DFT results

amorphous 1:3:6 indium-gallium-zinc oxide, Zn atom (bonded to 4 O; 3.74 Å from the defect) at interstitial H (charge +1; as a hydroxyl; nearest metals Ga at 2.4 Å, Ga at 2.5 Å, Zn at 2.8 Å, In at 3.4 Å and Zn at 3.5 Å) | r²SCAN (remark: not checked against measurements; a learned potential made the glass; without the cell's charged background, about 0.2 eV higher per unit of positive charge; with the core hole its sign may differ) | ΔEB(Zn 1s, initial state) with respect to the pristine-film Zn average: 0.07 eV | change in the atom's initial-state Zn 1s binding energy on introducing the defect: 0.12 eV